* C₂Ge₂NbTa₃ (P3m1): DFT-r2SCAN plasma frequency ω_p 4.58 eV, rms electron group velocity at E_F 6.22 ×10⁵ m/s, resistivity–mean free path product (ρλ) 15.5 ×10⁻¹⁶ Ω m², minimum plasma frequency 4.52 eV, maximum plasma frequency 4.69 eV, ρ × λ (best axis) 14.7 ×10⁻¹⁶ Ω m²
* Sr₃Zn₁₁ (Immm): DFT-r2SCAN plasma frequency ω_p 4.05 eV, rms electron group velocity at E_F 5.62 ×10⁵ m/s, resistivity–mean free path product (ρλ) 18.2 ×10⁻¹⁶ Ω m², minimum plasma frequency 3.63 eV, maximum plasma frequency 4.56 eV, ρ × λ (best axis) 14.1 ×10⁻¹⁶ Ω m²
* EuRbS₂ (R3̄m): r2SCAN+rVV10 plasma frequency ω_p 1.22 eV, rms electron group velocity at E_F 1.44 ×10⁵ m/s, resistivity–mean free path product (ρλ) 60.9 ×10⁻¹⁶ Ω m², minimum plasma frequency 0.33 eV, maximum plasma frequency 1.47 eV, ρ × λ (best axis) 43.1 ×10⁻¹⁶ Ω m²
* Mo₂N (dimolybdenum nitride) (Pmmn): DFT-r2SCAN plasma frequency ω_p 4.36 eV, rms electron group velocity at E_F 5.15 ×10⁵ m/s, resistivity–mean free path product (ρλ) 13.8 ×10⁻¹⁶ Ω m², minimum plasma frequency 2.97 eV, maximum plasma frequency 6.00 eV, ρ × λ (best axis) 7.67 ×10⁻¹⁶ Ω m²
* CaZnGe (P63/mmc): DFT-r2SCAN plasma frequency ω_p 1.20 eV, rms electron group velocity at E_F 3.38 ×10⁵ m/s, resistivity–mean free path product (ρλ) 146 ×10⁻¹⁶ Ω m², minimum plasma frequency 0.95 eV, maximum plasma frequency 1.31 eV, ρ × λ (best axis) 146 ×10⁻¹⁶ Ω m²
* La2YGaO (P4/mmm): DFT-r2SCAN plasma frequency ω_p 3.83 eV, rms electron group velocity at E_F 4.66 ×10⁵ m/s, resistivity–mean free path product (ρλ) 16.2 ×10⁻¹⁶ Ω m²
* GeMg₅Pt₄ (P4/mmm): DFT-r2SCAN plasma frequency ω_p 6.77 eV, rms electron group velocity at E_F 9.81 ×10⁵ m/s, resistivity–mean free path product (ρλ) 11.3 ×10⁻¹⁶ Ω m², minimum plasma frequency 6.25 eV, maximum plasma frequency 7.02 eV, ρ × λ (best axis) 10.1 ×10⁻¹⁶ Ω m²
* AlNiTa₄ (P4/mcc): DFT-r2SCAN plasma frequency ω_p 2.25 eV, rms electron group velocity at E_F 2.03 ×10⁵ m/s, resistivity–mean free path product (ρλ) 25.0 ×10⁻¹⁶ Ω m², minimum plasma frequency 1.91 eV, maximum plasma frequency 2.80 eV, ρ × λ (best axis) 20.3 ×10⁻¹⁶ Ω m²
* AuY₂Zn₅ (Cmcm): DFT-r2SCAN plasma frequency ω_p 3.76 eV, rms electron group velocity at E_F 4.57 ×10⁵ m/s, resistivity–mean free path product (ρλ) 17.5 ×10⁻¹⁶ Ω m², minimum plasma frequency 2.53 eV, maximum plasma frequency 4.82 eV, ρ × λ (best axis) 11.2 ×10⁻¹⁶ Ω m²
* CMn₂PSc (Cmcm): DFT-r2SCAN plasma frequency ω_p 1.25 eV, rms electron group velocity at E_F 1.70 ×10⁵ m/s, resistivity–mean free path product (ρλ) 58.4 ×10⁻¹⁶ Ω m², minimum plasma frequency 0.67 eV, maximum plasma frequency 1.55 eV, ρ × λ (best axis) 36.3 ×10⁻¹⁶ Ω m²
* P₄S₃Sc₈ (C2/m): DFT-r2SCAN plasma frequency ω_p 2.85 eV, rms electron group velocity at E_F 3.64 ×10⁵ m/s, resistivity–mean free path product (ρλ) 25.3 ×10⁻¹⁶ Ω m², minimum plasma frequency 2.67 eV, maximum plasma frequency 3.02 eV, ρ × λ (best axis) 22.4 ×10⁻¹⁶ Ω m²
* La8IrAg2 (C2/m): DFT-r2SCAN plasma frequency ω_p 2.17 eV, rms electron group velocity at E_F 2.38 ×10⁵ m/s, resistivity–mean free path product (ρλ) 27.0 ×10⁻¹⁶ Ω m², minimum plasma frequency 2.00 eV, maximum plasma frequency 2.47 eV, ρ × λ (best axis) 21.7 ×10⁻¹⁶ Ω m²
* La2CF (R3m): DFT-r2SCAN plasma frequency ω_p 3.53 eV, rms electron group velocity at E_F 4.59 ×10⁵ m/s, resistivity–mean free path product (ρλ) 18.9 ×10⁻¹⁶ Ω m², minimum plasma frequency 1.51 eV, maximum plasma frequency 4.19 eV, ρ × λ (best axis) 13.4 ×10⁻¹⁶ Ω m²
* Ba₃O₉PaZr₂ (P3̄m1): DFT-r2SCAN plasma frequency ω_p 0.56 eV, rms electron group velocity at E_F 1.13 ×10⁵ m/s, resistivity–mean free path product (ρλ) 258 ×10⁻¹⁶ Ω m², spin polarisation of the current 60 %
* CrTaZr (Imma): DFT-r2SCAN plasma frequency ω_p 3.30 eV, rms electron group velocity at E_F 2.69 ×10⁵ m/s, resistivity–mean free path product (ρλ) 13.2 ×10⁻¹⁶ Ω m², minimum plasma frequency 3.14 eV, maximum plasma frequency 3.52 eV, ρ × λ (best axis) 12.3 ×10⁻¹⁶ Ω m²
* NiPt₃ (Pnma): DFT-r2SCAN plasma frequency ω_p 4.61 eV, rms electron group velocity at E_F 3.54 ×10⁵ m/s, resistivity–mean free path product (ρλ) 10.2 ×10⁻¹⁶ Ω m², minimum plasma frequency 3.76 eV, maximum plasma frequency 5.21 eV, ρ × λ (best axis) 7.99 ×10⁻¹⁶ Ω m²